Computed values

ZnAu₂SiSe₄ (space group Pmn2₁), -3% strain along the [001] axis, no transverse cell relaxation
functional: hybrid DFT (HSE06)
computed minimum direct band gap: 1.810 eV

GaAl₂InP₃As (space group Pm)
functional: hybrid DFT (HSE06)
computed minimum direct band gap: 2.193 eV